| Compound | Symmetry | System | Method | Remark | Result |
|---|---|---|---|---|---|
| fluorine substituting for oxygen in amorphous indium gallium zinc oxide (In:Ga:Zn = 5:1:6) | - | on O site, pre-defect bond distances to Ga/In/In = 1.84/2.06/2.16 Å | DD-PBE0 | a learned potential made the glass; not checked against measurements; one site in one model; one of its charges may have a lower form; includes a lasting rearrangement of the glass | transition level ε(+1/−1) measured down from the CBM -0.62 eV |
| Mn replacing Ti at the (113) twin boundary in C54-phase TiSi2 | - | one solute atom per 0.72 nm², substituted for Ti lying 3.5 Å from the boundary plane, a and c taken as the shortest and longest axes | r²SCAN | not checked against measurements | E_seg vs. substitutional solute in bulk TiSi2 (E_seg < 0: segregation favored) -0.11 eV |
| amorphous In-Ga-Zn oxide (In:Ga:Zn = 3:2:1) | - | O atom (neighbours Ga at 1.81 Å (which has 4 O), Ga at 1.88 Å (5 O), In at 2.10 Å (6 O); 3.44 Å from the defect) at an O vacancy (charge 0; the missing O was bonded to 3 In and 1 Ga; nearest metals In at 1.9 Å, In at 2.1 Å, In at 2.4 Å, Ga at 2.4 Å and Ga at 3.7 Å) | r²SCAN ΔSCF | not checked against measurements; a learned potential made the glass; it may ionize in a larger cell | O 1s binding energy relative to the average for oxygen in the defect-free film -0.80 eV |
| amorphous In-Ga-O with In:Ga = 3:1 | - | O atom (neighbours Ga at 1.89 Å (which has 4 O), Ga at 1.97 Å (4 O), In at 2.23 Å (6 O), In at 2.43 Å (5 O); 3.97 Å from the defect) at an O vacancy (charge +2; the missing O was bonded to 2 In and 2 Ga; nearest metals Ga at 2.0 Å, Ga at 2.1 Å, In at 2.6 Å, In at 2.7 Å and In at 3.6 Å) | r²SCAN | not checked against measurements; a learned potential made the glass; without the cell's charged background, about 0.2 eV higher per unit of positive charge; with the core hole its sign may differ | initial-state O 1s core-level shift (CLS) from the mean O binding energy in the defect-free film 0.99 eV; initial-state contribution to the O 1s binding energy shift, referenced to the same atom with no defect present 0.60 eV |
| gas-phase dissociative ionization e⁻ + Ti(NH2)(NMe2) → Ti(NH2) + NMe2⁺ (rearranged) + 2 e⁻ | - | - | ωB97M-V//ωB97X-D3(BJ) | not checked against measurements; a structure keeps a stray imaginary mode | reaction threshold energy from thermochemistry at 0 K 9.22 eV |
| amorphous Ga2O3 (a-Ga2O3) | - | O atom (bonded to 3 Ga; 3.82 Å from the defect) at interstitial H (charge +1; as a hydroxyl; nearest metals Ga at 2.4 Å, Ga at 2.5 Å, Ga at 3.0 Å, Ga at 3.1 Å and Ga at 3.2 Å) | LAK on r²SCAN geometries | such values missed their lab check; a learned potential made the glass | electric quadrupole coupling constant C_Q of the O-17 nucleus 6.00 MHz |
| bare Mo(110) | - | O atom (bonded to C and Si) of intact adsorbed (3-aminopropyl)triethoxysilane, coverage 0.65 per nm² | r²SCAN ΔSCF on r²SCAN+rVV10 geometries | its lab check passed, but had no case like this; the hole is probably overscreened in this small cell; a charge-transfer final state, so the main line may lie higher | O 1s core-level binding energy relative to E_F (calibrated against one experimental peak) 533.02 eV |
| restructured surface of fluorine-containing amorphous HfO2 following uptake of 5.0 HF per nm² | - | 1.20 nm² supercell | r²SCAN+rVV10 | a rebuilt layer, which a real surface needn't reach; one patch of a glass that a learned potential made | ΔE_vac vs. the unmodified surface (referenced to the potential deep in the slab) -0.30 eV |
| TiAlN2 | I41/amd | I migration by the interstitial mechanism, at rest I takes a site of N and pushes that atom out, in the slowest direction, along [001] | PBEsol + harmonic transition-state theory on rescaled r²SCAN geometries and vibrations | not checked against measurements; the small cell strains the interstitial, raising its energy; the small cell strains the saddle, raising its energy; one saddle of the network is mostly a move of host atoms, with an assumed prefactor; a lower path may have been missed; most of the impurity would be trapped at vacancies, so a measured diffusivity would be lower; reaching this path from the most stable site may cost more | log₁₀[D(100 °C)/(m² s⁻¹)] -62.2; log₁₀[D(400 °C)/(m² s⁻¹)] -37.5; log₁₀[D(800 °C)/(m² s⁻¹)] -26.1; activation energy for diffusion from the Arrhenius slope at 400 °C 4.09 eV; log₁₀ of the diffusivity prefactor in m²/s at 400 °C -6.8 |
| amorphous In-Ga-O with In:Ga = 1:5 | - | O atom (neighbours Ga at 1.88 Å (which has 5 O), Ga at 1.96 Å (5 O), In at 2.19 Å (6 O), In at 2.33 Å (6 O)), sample 4, generated by quenching, no defect introduced, smeared by 1 eV, energy axis anchored to the peak position measured for ZnO | r²SCAN with half a core hole | such values missed their lab check; a learned potential made the glass | onset energy of the oxygen K-edge NEXAFS spectrum at the 0.25 Mb level 532.76 eV; O K-edge XAS intensity-weighted average energy (IWAE, 528–548 eV) 539.25 eV; photon energy of the 1st of 4 absorption maxima at the oxygen K edge 534.4 eV; O K-edge absorption peak energy (2nd of 4 peaks) 537.1 eV; hν at O K-edge XAS peak 3 of 4 539.2 eV; oxygen K-edge absorption peak energy (4th of 4 peaks) 541.2 eV |
| Cl/W(110) at a coverage of 3.5 atoms/nm² | - | recoil ejection of WCl from the surface, kick along the outward normal to the group WCl as a whole with ligands that it shared with its neighbours, which has 10 W-W and 2 Cl-W bonds to the surface and whose W lies 1.91 Å below the highest atom, 0.85 nm² cell at 0 K | r²SCAN | - | average W-W bond length to the surface before the kick 2.89 angstrom; pre-kick mean Cl-W bond length to the surface 2.55 angstrom; intragroup W-Cl bond length before the kick 2.58 angstrom; summed Bader atomic charges of the moiety before the momentum kick -0.49 e; atoms-in-molecules (AIM) charge on the kicked W before the impulse 0.11 e; mean partial charge from Bader analysis on the tungsten attached to it before momentum transfer 0.08 e |
| Mg on Ga's site with added H near the interface of SiO2 on the polar faces of GaN | - | Ga-face GaN(0001)/SiO2, interface no. 1, 3.5 Å on the GaN side | HSE06 | one site in one model | total spin magnetization in charge state 0 0.00 Bohr magnetons |
| VN | P-6m2 | Ge_N defect, Δμ_i ≤ 0 and vacancy E_f ≥ 0 as the only bounds on the rich limits, no limits from other compounds | r²SCAN | not checked against measurements | heat of solution of bulk germanium at the V-rich limit 5.23 eV; heat of solution of bulk germanium at the N-rich limit 7.94 eV |
| cubic ZrN | - | Fe_Zr defect | r²SCAN | not checked against measurements | elastic dipole P, with P_ij = P δ_ij (positive for expansion of the host) -5.4 eV |
| CH3CH(CH3)CH3 on θ-CuAl2(101), Al/Cu termination | - | - | detailed balance with unit sticking on r²SCAN+rVV10//rev-vdW-DF2 | the same calculation in rev-vdW-DF2 missed its lab check on binding energies | log10 k_des(200 °C) in s⁻¹ 11.9; log10 k_des(300 °C) in s⁻¹ 12.4; log10 k_des(400 °C) in s⁻¹ 12.7 |
| Ta diffusion along the coincidence interface of Ru(0001) with Ta-terminated WC-type TaN(0001) | - | lattices matched 16:13 by surface cells, in-plane rotation 13.9°, TaN lattice strained to fit by 2.2% and 2.2% | RPBE | the same calculation in r2SCAN missed its lab check; an idealized interface; metastable, as the host can rebuild around the defect | segregation energy relative to the most stable site in bulk Ru (negative = favourable) -0.20 eV |